HfNi2Si2 on Ge(001) / DFT-r2SCAN / energy per unit interface area: 1.23 J/m2
Cs$_2$S$_3$ (110) [Cmc2$_1$] on top of HfO$_2$ (10$\bar{1}$) [P2$_1$/c] / r2SCAN+rVV10 with HSE06 band edges / valence band discontinuity ΔE$_v$ (positive if higher in the film): 2.82 eV / conduction band discontinuity ΔE$_c$ (positive if higher in the film): -0.42 eV
IrSn/diamond (111) / r2SCAN with HSE06 band edges (remark: this method failed its lab check) / n-type Schottky barrier height: 4.29 eV / p-type Schottky barrier height: 1.00 eV
C2/m TaTe2(20-1) on F-43m BP(111)B / r2SCAN+rVV10 with HSE06 band edges (remark: this method failed a lab check: a barrier's change between two metals on one substrate) / n-type Schottky barrier height: 1.39 eV / p-type Schottky barrier height: 0.56 eV
F-43m ZnS(110) on R-3c Ga2O3(01-12) / r2SCAN+rVV10 / work of separation: 0.54 J/m2 / minimum distance across the interface d$_{min}$: 2.00 Å / interface dipole potential step ΔV: 0.61 eV
CuAlO$_2$ (01$\bar{1}$2) [R$\bar{3}$m] on top of InGaAs$_2$ (112) [P$\bar{4}$m2] [zincblende (110)] / r2SCAN+rVV10 with HSE06 band edges / valence band discontinuity ΔE$_v$ (positive if higher in the film): -1.40 eV / conduction band discontinuity ΔE$_c$ (positive if higher in the film): 1.54 eV
Ti$_3$Au/Ga$_2$AsSb (001) / DFT-r2SCAN / energy per unit interface area: -0.14 J/m2
I-42d ZnSiAs2(101) on I-42d CuAlSe2(101), fit 2 / r2SCAN+rVV10 with dielectric-dependent hybrid r2SCAN band edges (remark: this method missed its lab check) / valence band discontinuity ΔE$_v$ (positive if higher in the film): 1.00 eV / conduction band discontinuity ΔE$_c$ (positive if higher in the film): 0.21 eV
Zr$_3$O (0001) [R$\bar{3}$c] grown on ScAlN$_2$ (100) [Pmc2$_1$] [wurtzite (11-20)] / r2SCAN+rVV10 / minimum distance across the interface d$_{min}$: 2.06 Å / interface dipole potential step ΔV: 0.06 eV
TiO$_2$ (100) (rutile structure)–Re (0001) interface / r2SCAN+rVV10 (remark: this method failed a lab check: a work of adhesion's change between two substrates) / work of separation: 1.33 J/m2 / work of adhesion (capped at twice the metal surface energy): 1.33 J/m2 / Young–Dupré contact angle: 126 degrees
Cl as an interstitial at the interface of TiSi(001) on Si(111), 1.95×10¹⁴ per cm² / DFT-HSE06 (remark: another sort of site lies lower; the contact is strongly strained; a lone dopant may differ; an idealized interface; the same calculation in r2SCAN failed its lab check) / E$_{seg}$ (from bulk Si): -0.95 eV / segregation energy from bulk TiSi: -2.00 eV / dopant energy difference (TiSi interior minus Si interior): 1.05 eV
Mo3Si on ZnTe(110) / r2SCAN with HSE06 band edges (remark: this method failed a lab check: a barrier's change between two contacts on one III–V crystal; this method failed a lab check: a barrier's change between two nitrides or other such compounds on Si or Ge) / n-type Schottky barrier height: 0.98 eV / p-type Schottky barrier height: 0.97 eV
InSe (0001) [R3m] on top of RuSi (100) [P2$_1$3] / r2SCAN+rVV10 with HSE06 band edges / valence band discontinuity ΔE$_v$ (positive if higher in the film): -0.79 eV / conduction band discontinuity ΔE$_c$ (positive if higher in the film): -0.37 eV
double-layer MoCu$_2$S$_4$ / r2SCAN+rVV10 (remark: this method failed a lab check: work of separation) / work of separation: 0.27 J/m2
TbMg (110) [Pm$\bar{3}$m]/InGaSb$_2$ (100) [P$\bar{4}$m2] [zincblende (110)] / r2SCAN+rVV10 with HSE06 band edges (remark: this method failed a lab check: a barrier's change between two metals on one substrate; 4f levels left out) / n-type Schottky barrier height: -0.14 eV / p-type Schottky barrier height: 0.25 eV
TiSi$_2$ (010) (C49 structure)–Bi (0001) interface / r2SCAN+rVV10 / work of separation: 0.83 J/m2 / Young–Dupré contact angle: 0 degrees / metal–substrate distance: 2.30 Å
Cr (100) [Im$\bar{3}$m] grown on K$_3$P (0001) [P6$_3$/mmc] / r2SCAN+rVV10 (remark: this method failed a lab check: work of separation) / work of separation: 0.46 J/m2
crystalline Hf gate electrode on amorphous HfO$_2$, with 7 interfacial O atoms per nm² / r2SCAN with HSE06 band edges (remark: a learned potential made the glass; doubtful) / p-type Schottky barrier height: 4.325 eV
NiSi (001) [Pnma] grown on MoO$_3$ (100) [Pnma] / r2SCAN+rVV10 (remark: this method failed a lab check: work of separation) / work of separation: 1.54 J/m2
SiTe$_2$ (0001) [P$\bar{3}$m1]/Ga$_2$Te$_5$ (101) [I4/m] / r2SCAN+rVV10 with HSE06 band edges (remark: this method failed a lab check: a barrier's change between two metals on one substrate) / n-type Schottky barrier height: 0.81 eV / p-type Schottky barrier height: 0.69 eV
Zr$_2$InN (0001) [P6$_3$/mmc] grown on LaYO$_3$ (100) [Pnma] / r2SCAN+rVV10 (remark: this method failed a lab check: work of separation) / work of separation: 2.15 J/m2
MgAl$_2$O$_4$ (111) [Fd$\bar{3}$m] on top of Ta$_3$N$_5$ (110) [Cmcm] / r2SCAN+rVV10 with HSE06 band edges / valence band discontinuity ΔE$_v$ (positive if higher in the film): -1.83 eV / conduction band discontinuity ΔE$_c$ (positive if higher in the film): 3.21 eV
Si_Ga at the ErAs(001)/GaAs(001) interface with As termination, areal density 1.56 × 10¹⁴ cm⁻² / DFT-HSE06 (remark: a nearly equal site gives another shift; the Fermi level reaches a band edge; a lone dopant may differ; an idealized interface; the same calculation in r2SCAN failed its lab check on Si and Ge) / n-type Schottky barrier height: 0.74 eV / barrier height for hole injection from the contact: 0.61 eV
crystalline TiYC$_2$ gate electrode on amorphous ZrO$_2$ / DFT-r2SCAN (remark: a learned potential made the glass; this method failed its lab check) / effective work function: 3.595 eV
BiNbO$_4$ (110) [Pnna] grown on LaNbO$_4$ (110) [C2/c] / r2SCAN+rVV10 / work of separation: 1.17 J/m2 / minimum distance across the interface d$_{min}$: 2.09 Å / interface dipole potential step ΔV: 1.63 eV
B-ended ScB$_2$ (11$\bar{2}$1) (aluminium diboride structure)–Ga (010) interface / r2SCAN+rVV10 / work of separation: 2.33 J/m2 / work of adhesion (capped at twice the metal surface energy): 2.33 J/m2 / Young–Dupré contact angle: 40 degrees / metal–substrate distance: 1.81 Å
1L-Mo$_{0.5}$W$_{0.5}$Te$_2$/1L-MoSe$_2$ / r2SCAN+rVV10 / areal binding energy: 17.39 meV/Å^2 / d$_{int}$: 3.695 Å / potential step due to the interface dipole: -0.096 eV
P4/nmm LaOF(100) on monolayer MoSe2 / r2SCAN+rVV10 (remark: an idealized interface; this method failed its lab check) / relaxed-ion A/C of the interface: 6.3 m²/F / interface contribution to EOT (relaxed ions): 2.2 Å
SmSI (0001) [R$\bar{3}$m] on top of AlP (110) [F$\bar{4}$3m] / r2SCAN+rVV10 with HSE06 band edges (remark: 4f levels left out) / valence band discontinuity ΔE$_v$ (positive if higher in the film): -0.46 eV / conduction band discontinuity ΔE$_c$ (positive if higher in the film): 0.45 eV
WIr/α-Ga$_2$O$_3$ (0001) / r2SCAN with HSE06 band edges (remark: this method failed its lab check) / n-type Schottky barrier height: 0.68 eV / p-type Schottky barrier height: 3.95 eV
PtTe on GaN(0001) / r2SCAN with HSE06 band edges (remark: this method failed its lab check) / n-type Schottky barrier height: 0.22 eV / p-type Schottky barrier height: 2.93 eV
YPO$_4$ (100) (zircon structure)–Pt (001) interface / r2SCAN+rVV10 / metal–substrate distance: 1.96 Å